## boron-doped zinc blende AlN, 8.33 at.% on the cation sublattice, cell and ions relaxed to zero stress, single Al44B4N48 SQS cell
HSE06 on r2SCAN+rVV10 geometries results
remark: not checked against measurements
valence band offset relative to the wurtzite phase (anion-aligned): -0.13 eV
conduction band minimum relative to that of the wurtzite phase, anion-aligned: -1.45 eV

## zinc blende Al0.75Sc0.25N with Ga on 16.7% of the cation sites, stress-free, one quasi-random Al28Sc12Ga8N48 cell
HSE06 on r2SCAN+rVV10 geometries results
remark: not checked against measurements
valence band offset relative to the wurtzite phase (anion-aligned): -0.19 eV
conduction band minimum relative to that of the wurtzite phase, anion-aligned: -0.79 eV

## sphalerite-structure AlN:(Mg,Hf) with 4.17 at.% Mg and 4.17 at.% Hf relative to all cations, cell and ions relaxed to zero stress, single Al44Mg2Hf2N48 SQS cell
HSE06 on r2SCAN+rVV10 geometries results
remark: not checked against measurements
valence band offset relative to the wurtzite phase (anion-aligned): 0.54 eV
conduction band minimum relative to that of the wurtzite phase, anion-aligned: -1.20 eV

## B1-phase AlN with Zn occupying 16.7% and Si occupying 16.7% of cation sites, cell and ions relaxed to zero stress, single Al32Zn8Si8N48 SQS cell
HSE06 on r2SCAN+rVV10 geometries results
remark: not checked against measurements
valence band offset relative to the wurtzite phase (anion-aligned): 0.15 eV
conduction band minimum relative to that of the wurtzite phase, anion-aligned: 0.44 eV

## lutetium-doped zinc blende GaN, 8.33 at.% on the cation sublattice, cell and ions relaxed to zero stress, single Ga44Lu4N48 SQS cell
HSE06 on r2SCAN+rVV10 geometries results
remark: not checked against measurements
valence band offset relative to the wurtzite phase (anion-aligned): -0.01 eV
conduction band minimum relative to that of the wurtzite phase, anion-aligned: -0.16 eV

## planar-constrained hexagonal h-AlN with 16.7% of the cations replaced by Er, cell and ions relaxed to zero stress, single Al40Er8N48 SQS cell
HSE06 on r2SCAN+rVV10 geometries results
remark: not checked against measurements; 4f levels left out
valence band offset relative to the wurtzite phase (anion-aligned): 1.27 eV
conduction band minimum relative to that of the wurtzite phase, anion-aligned: -0.14 eV

## rock salt Al0.83Sc0.17N with compensating vacancies on 4.17% of the cation sites and compensating vacancies on 4.17% of the N sites, stress-free, one quasi-random Al38Sc8N46 cell
HSE06 on r2SCAN+rVV10 geometries results
remark: not checked against measurements
valence band offset relative to the wurtzite phase (anion-aligned): -0.43 eV
conduction band minimum relative to that of the wurtzite phase, anion-aligned: 0.28 eV

## zinc blende Al0.83Sc0.17N with Gd on 16.7% of the cation sites, stress-free, one quasi-random Al32Sc8Gd8N48 cell
HSE06 on r2SCAN+rVV10 geometries results
remark: not checked against measurements; 4f levels left out
valence band offset relative to the wurtzite phase (anion-aligned): -0.06 eV
conduction band minimum relative to that of the wurtzite phase, anion-aligned: -0.39 eV

## NaCl-type GaN with Si on 18.8% of cation sites, compensated by 6.25% cation-site vacancies, cell and ions relaxed to zero stress, single Ga36Si9N48 SQS cell
HSE06 on r2SCAN+rVV10 geometries results
remark: not checked against measurements
valence band offset relative to the wurtzite phase (anion-aligned): -0.27 eV
conduction band minimum relative to that of the wurtzite phase, anion-aligned: -0.81 eV

## gadolinium-doped zinc blende Al0.67Sc0.33N, 2.08 at.% on the cation sublattice, cell and ions relaxed to zero stress, single Al31Sc16GdN48 SQS cell
HSE06 on r2SCAN+rVV10 geometries results
remark: not checked against measurements; 4f levels left out
valence band offset relative to the wurtzite phase (anion-aligned): 0.03 eV
conduction band minimum relative to that of the wurtzite phase, anion-aligned: -0.67 eV

## Sc-substituted AlN (layered hexagonal, no buckling allowed, 16.7 cation% Sc in total, packed plane by plane into adjoining basal planes), Al40Sc8N48 supercell, zero stress
HSE06 on r2SCAN+rVV10 geometries results
remark: not checked against measurements
valence band offset relative to the wurtzite phase (anion-aligned): 1.21 eV
conduction band minimum relative to that of the wurtzite phase, anion-aligned: 0.32 eV

## scandium-doped zinc blende GaN, 4.17 at.% on the cation sublattice, cell and ions relaxed to zero stress, single Ga46Sc2N48 SQS cell
HSE06 on r2SCAN+rVV10 geometries results
remark: not checked against measurements
valence band offset relative to the wurtzite phase (anion-aligned): 0.01 eV
conduction band minimum relative to that of the wurtzite phase, anion-aligned: -0.18 eV

## sphalerite-structure GaN:(Zn,Si) with 16.7 at.% Zn and 16.7 at.% Si relative to all cations, cell and ions relaxed to zero stress, single Ga32Zn8Si8N48 SQS cell
HSE06 on r2SCAN+rVV10 geometries results
remark: not checked against measurements
valence band offset relative to the wurtzite phase (anion-aligned): -0.36 eV
conduction band minimum relative to that of the wurtzite phase, anion-aligned: -0.11 eV

## rock salt GaN with Ca on 8.33% of the cation sites and Zr on 8.33% of the cation sites, stress-free, one quasi-random Ga40Ca4Zr4N48 cell
HSE06 on r2SCAN+rVV10 geometries results
remark: not checked against measurements
valence band offset relative to the wurtzite phase (anion-aligned): 0.11 eV
conduction band minimum relative to that of the wurtzite phase, anion-aligned: 0.09 eV

## B-doped rocksalt GaN with 4.17% of the cation sites substituted, cell and ions relaxed to zero stress, single Ga46B2N48 SQS cell
HSE06 on r2SCAN+rVV10 geometries results
remark: not checked against measurements
valence band offset relative to the wurtzite phase (anion-aligned): 0.13 eV
conduction band minimum relative to that of the wurtzite phase, anion-aligned: -0.98 eV

## layered hexagonal Al0.67Sc0.33N, held flat, with Ge substituted on 12.5% of cation sites and 4.17% of cation sites left vacant for charge compensation, cell and ions relaxed to zero stress, single Al24Sc16Ge6N48 SQS cell
HSE06 on r2SCAN+rVV10 geometries results
remark: not checked against measurements
valence band offset relative to the wurtzite phase (anion-aligned): 0.23 eV
conduction band minimum relative to that of the wurtzite phase, anion-aligned: -0.14 eV